Compound	Symmetry	Case	Method	Remark	Result	lab value
Ga3Al2P2Sb3	I-4m2	-	r2SCAN	without LO-TO splitting	maximum zone-center phonon frequency (no LO-TO splitting) 394 cm-1	-
NiRu	Pm-3m	on the lattice of NiFe	r2SCAN	-	DOS within ~0.2 eV of EF 0.984 states/eV per atom; ⟨vF⟩ 4.952 10⁵ m/s; highest spin magnetic moment among all atomic sites 0.000 μB	-
ZnNi6Ge	P-6m2, #187	-	PBEsol	-	average volume per atom 10.9 Å³ per atom	-
SiC	P3m1, #156	+2% uniaxial strain along [1-100], other dimensions held	mBJ	-	me* 0.39 m_e	unstrained SiC (alpha, wurtzite, P63mc): electron mass = 0.6 m_e (300 K)
BP	P63/mmc, #194	-0.75% biaxial strain in the (0001) plane	r2SCAN	-	harmonic mean of the directional hole effective masses 0.350 m_e	-
SnAlAuSe4	P1, #1	-	r2SCAN	doubtful: it includes the strain energy of another functional's geometry	formation energy per atom -0.46 eV per atom	-
Cu3AgPt2	P4/mmm, #123	-	EAM (force field)	-	lowest optical-branch frequency at the BZ center (negative for an imaginary mode) 60.25 cm-1	-
Ni6Pd2Fe	C2/m, #12	-	EAM (force field)	-	Hill shear modulus 56.06 GPa; modulus of elasticity (Hill average) 149.6 GPa; Hill-averaged Poisson ratio 0.335; polycrystalline longitudinal sound velocity 4.856 km s⁻¹; transverse wave speed cT in a polycrystalline solid 2.421 km s⁻¹; elastic Debye temperature θD 353.5 K	-
SnPdHf6	P3, #143	on the lattice of Ti6PdSn	r2SCAN	-	average nearest-neighbour interatomic distance 2.627 Å; avg. 1NN shell distance (Hf site) 2.952 Å	-
TiGe2SiO8	Cmmm, #65	-	AM05	-	harmonic mean of the directional hole effective masses 1.550 m_e	-
PbCdF4	P4/mmm	-	SevenNet-0 (machine-learned potential)	-	lowest optical-branch frequency at the BZ center (negative for an imaginary mode) 74.23 cm-1	-
Li2TlCsBr4	I-42m, #121	-	SOGGA	-	formation energy per atom -1.40 eV per atom	-
Al5In2Sb6As	R3m, #160	-1.5% biaxial strain in the (0001) plane	r2SCAN	-	elastic strain energy 5.035 meV/atom; average in-plane stress (σxx + σyy)/2 (tensile > 0) -1.819 GPa	-
WV8	I4/mmm, #139	-	AM05	-	DOS within ~0.2 eV of EF 1.496 states/eV per atom	-
Zn3In2Se6	R3	+2.25% uniaxial strain along [11-20], other dimensions held	HSE06	-	average nearest-neighbour interatomic distance 2.494 Å; d_min(Se–first shell) 2.416 Å; longest center-to-vertex distance in the Se coordination polyhedron 2.645 Å	-
PtAuO2	P2/m	-1% uniaxial strain along [001]	SevenNet-0 (machine-learned potential)	-	average volume per atom 14.6 Å³ per atom	-
Li2InNiF8	Cmmm	at 6 GPa	TASK	-	highest spin magnetic moment among all atomic sites 2.213 μB	-
Na2SeO4	Cmcm, #63	+1.5% uniaxial strain along [010]	r2SCAN	-	longest center-to-vertex distance in the O coordination polyhedron 1.664 Å; ⟨ε⊥⟩ -0.311 %	-
V2Hf3C2N3	R3m, #160	-	MACE-MPA-0 (machine-learned potential)	-	formation energy per atom -1.23 eV per atom	-
SnNi6Ca2C	R-3m, #166	-	BLYP	doubtful: it includes the strain energy of another functional's geometry	formation energy per atom -0.25 eV per atom	-
GaNbZrC	P3m1, #156	-	r2SCAN	-	formation energy per atom -0.75 eV per atom	-
ZnMg2O3	I4/mmm, #139	+1% biaxial strain in the (100) plane	LDA	-	average volume per atom 9.5 Å³ per atom	-
Al2ScLaO6	P-3m1, #164	+0.5% uniaxial strain along [11-20]	G0W0+BSE	doubtful	electron–hole binding energy of the lowest direct excitonic state 0.635 eV; lowest bright exciton energy 4.990 eV	-
Ba6As3P	Cm, #8	-	HSE06	-	computed direct gap Eg,dir 0.937 eV; harmonic mean of the directional hole effective masses 0.363 m_e	-